perovskite (BaTiO₃)_8 cell with Zn occupying 1 and Ta occupying 2 of the Ti positions, most stable configuration found, fully relaxed cell, monoclinic Cm, pseudocubic a ≤ b ≤ c, monodomain, constant strain, T = 0 K by r2SCAN+rVV10 with PBEsol's Born charges and ε∞ (remark: this method missed its lab check; the cell is polar, so this may be a frozen ferroelectric's response) → effective dielectric constant along the a axis over a ±1 MV/cm field range 67.9, polarization change ΔP along a under 1 MV/cm applied in the dielectrically stiffer sense 5.48 μC/cm², a-axis stored energy density U at 1 MV/cm for the stiffer polarity 2.60 J/cm³, induced dipole moment per unit volume along a at 1 MV/cm (softer bias polarity) 6.37 μC/cm², a-axis stored energy density U at 1 MV/cm for the softer polarity 3.13 J/cm³
amorphous In-Ga-Zn oxide (In:Ga:Zn = 5:1:6), O atom (bonded to 3 In and 1 Zn; 2.71 Å from the defect) at interstitial H (charge -1; as H on metal; nearest metals Zn at 1.6 Å, In at 2.0 Å, In at 3.3 Å, In at 3.3 Å and Zn at 3.4 Å) by LAK on r2SCAN geometries (remark: such values missed their lab check; a learned potential made the glass; usually not the lowest form at this charge) → electric quadrupole coupling constant C_Q of the O-17 nucleus 2.07 MHz
amorphous HfAl2O5, one Ne atom, at one cell's bottleneck, in a ring of 2 Al, 2 Hf and 4 O atoms, centred 1.65 Å from the nearest atom of the undisturbed glass, closest contact Ne to Al 2.15 Å, at the transition state by r2SCAN+rVV10 (remark: a learned potential made the glass) → Bader atomic charge Q(Ne) -0.10 e, largest single-atom displacement of the glass network 0.53 Å, host strain energy 0.79 eV
the transition state of the gas-phase abstraction Pt(CH3)3Cp + CH3 → Pt(CH2)(CH3)2Cp + CH4, doublet path by ωB97X-D3(BJ) → C···H separation in the bond undergoing cleavage 1.31 Å, Mayer bond order of the scissile carbon–hydrogen bond 0.56, C···H separation in the nascent bond 1.39 Å, Mayer bond order between the bond-forming C and H atoms 0.50
reactant complex of the gas-phase protolysis Sc(Me-amd)Cp2 + CH3OH → Sc(CH3O)Cp2 + HMe-amd, singlet; HMe-amd: N,N'-dimethylacetamidine, Me-amd: N,N'-dimethylacetamidinate by ωB97X-D3(BJ) → r(H–N) for the bond made in the reaction 2.03 Å, Mayer bond order of the H–N bond formed in the reaction 0.00
ZnO, In replacing Zn complexed with an O vacancy (In_Zn–V_O), spin magnetic moments of 0 and 1 μB in charge states +3 and +2, respectively, metastable in charge state +2 by HSE06 (remark: one charge is never the lowest (negative U); the pair isn't bound at some charges; one vibration describes it poorly; from an extrapolated curve; such barriers missed their lab check, and real ones can be far lower) → classical electron capture barrier at charge +3 from the configuration coordinate diagram 0.07 eV, electron capture barrier from Marcus theory (initial charge state +3) 0.01 eV, Marcus activation energy for hole capture by the defect in charge state +2 0.03 eV
amorphous In-Ga oxide (In:Ga = 1:5), O atom (bonded to 1 In and 2 Ga; 2.65 Å from the defect) (the higher in coupling of 2 such) at interstitial H (charge -1; as H on metal; nearest metals Ga at 1.6 Å, In at 2.0 Å, In at 3.3 Å, Ga at 3.4 Å and Ga at 3.5 Å) by HSE06 on r2SCAN geometries (remark: such values missed their lab check; a learned potential made the glass; usually not the lowest form at this charge) → electric quadrupole coupling constant C_Q of the O-17 nucleus -3.58 MHz
amorphous In-Ga-Zn oxide (In:Ga:Zn = 1:2:1), Ga atom (bonded to 4 O at 1.81 to 1.94 Å), defect-free, quenched sample 5 by r²SCAN (remark: such values missed their lab check; a learned potential made the glass) → nuclear quadrupole coupling constant C_Q of ⁷¹Ga 24.6 MHz, EFG asymmetry parameter η 0.50
Si-Si bond cleavage by aqueous OH⁻ in the Si(OSiH₃)(SiH₃)₂-SiH₃ cluster model of silicon beneath its native oxide, 3 added explicit waters, c(etchant) = 1 mol/L, along the associative path by LC-ωPBE-D3(BJ)/SMD//B3LYP-D4 (remark: this method missed its lab check; the change with temperature is unreliable) → lg(k/s⁻¹) per bond from Eyring theory at 80 °C and c(etchant) = 1 mol/L 5.2
non-crystalline In–Ga–Zn oxide with [In]:[Ga]:[Zn] = 10:1:1, O atom (bonded to 2 In and 1 Zn; 2.64 Å from the defect) at an O vacancy (charge +2; the missing O was bonded to 3 In; nearest metals In at 1.8 Å, In at 2.4 Å, In at 2.5 Å, In at 3.2 Å and In at 3.3 Å) by HSE06 on r2SCAN geometries (remark: such values missed their lab check; a learned potential made the glass; the sign means little, as η is near 1) → electric quadrupole coupling constant C_Q of the O-17 nucleus -4.71 MHz
an extra Sb atom in amorphous La2O3, charge +3, mean over cells by r²SCAN (remark: a learned potential made the glass) → q_Bader(Sb) at the starting point of migration 1.78 e, total magnetic moment in the initial state of migration 0.0 μ_B, nearest-neighbor distance of Sb in the initial state of migration 1.97 Å, host strain energy at the start of the migration path 4.37 eV
a-Ga-Zn-O (cation ratio Ga:Zn = 1:2), O atom (bonded to 4 Zn; 3.35 Å from the defect) at interstitial H (charge +1; as a hydroxyl; nearest metals Zn at 2.3 Å, Zn at 2.5 Å, Ga at 2.6 Å, Zn at 2.8 Å and Ga at 2.9 Å) by HSE06 on r2SCAN geometries (remark: such values missed their lab check; a learned potential made the glass; includes a lasting rearrangement of the glass) → electric quadrupole coupling constant C_Q of the O-17 nucleus 2.41 MHz